{"compound": "a-Si3N4 with 4.3 NH2/nm² and 4.3 NH/nm²", "system": "F atom (bonded to W, and to Si of the surface) of intact adsorbed WF6, coverage 0.86 × 10¹⁴ cm⁻²", "method": "r2SCAN+rVV10", "remark": "one small patch, and a learned potential made the glass; the surface is metastable, as it has a lower form; partly dissociated, with a bond stretched by over 18%", "bonded F–W distance [angstrom]": 2.27, "F–Si bond length to the surface [angstrom]": 1.81, "vertical distance above the highest heavy atom of the adsorbate-free surface [angstrom]": -0.2}
{"compound": "bare amorphous InGaZnO4", "system": "F atom (bonded to W, and to Ga of the surface) of intact adsorbed WF6, coverage 0.86 per nm²", "method": "r2SCAN+rVV10", "remark": "one small patch, and a learned potential made the glass; partly dissociated, with a bond stretched by over 18%; a bond of the surface opens", "bonded F–W distance [angstrom]": 2.24, "F–Ga bond length to the surface [angstrom]": 1.84, "vertical distance above the highest heavy atom of the adsorbate-free surface [angstrom]": 0.5}
{"compound": "Mo(110), with half a layer of O in threefold hollows (2×1)", "system": "F atom (bonded to W; one of 4 alike) of intact adsorbed WF6, coverage 0.89 per nm²", "method": "r2SCAN+rVV10", "bonded F–W distance [angstrom]": 1.87, "vertical distance above the highest heavy atom of the adsorbate-free surface [angstrom]": 2.2}
{"compound": "bare (-111) surface of monoclinic HfO2", "system": "F atom (in F5W; bonded to W, and to Hf of the surface; one of 2 alike) of reacted WF6 (split into F5W (on Hf and O) and F (on Hf)), coverage 0.76 × 10¹⁴ cm⁻²", "method": "r2SCAN+rVV10", "remark": "other products may be lower", "bonded F–W distance [angstrom]": 2.08, "F–Hf bond length to the surface [angstrom]": 2.23, "vertical distance above the highest heavy atom of the adsorbate-free surface [angstrom]": 0.8}